Simulation summary

compound; system; functional; remark; result
amorphous SiO2 with a surface OH density of 4.1 nm⁻²; band of the O-H stretch of weakly hydrogen-bonded OH bonded to Si (one mode per cell) at the reacting site after the step O-H* + SiCl4 → O-SiCl3* + HCl, in-plane cell area of 1.5 nm²; PBEsol; "not checked against measurements; one small patch, and a learned potential made the glass; the product may have lower forms"; surface-normal component of the infrared intensity per cell 53 km/mol
a-HfO2 surface at a coverage of 6.7 F atoms per nm²; "band of the Hf-F stretch of F bonded to two Hf (mixed with the skeletal bend at Hf bonded to four F and three O; 2 modes per cell), in-plane cell area of 1.2 nm²"; rev-vdW-DF2; "not checked against measurements; one small patch, and a learned potential made the glass; less sure, as it couples to atoms that were held"; surface-normal component of the infrared intensity per cell 50 km/mol
Si(100)-(2×1), with one H on each dimer atom; "band of the rock of CH3 bonded to Si (the highest in wavenumber of 3 such; 3 modes per cell) at the reacting site after the step Si-H* + SiMe3Cl → Si-SiMe3* + HCl, 1.2 nm² cell"; rev-vdW-DF2; "not checked against measurements; the product may have lower forms"; surface-normal component of the infrared intensity per cell 72 km/mol
bare α-Al2O3(0001); "band of the antisymmetric C-H stretch of CH3 bonded to Si (the higher in wavenumber of 2 such; 3 modes per cell) at the reacting site after the step SiMe3(NMe2) → SiMe3* + NMe2*, 1.4 nm² cell"; PBEsol; "not checked against measurements; the product may have lower forms; rough, from few k-points"; IR intensity per cell summed over both in-plane directions 0.9 km/mol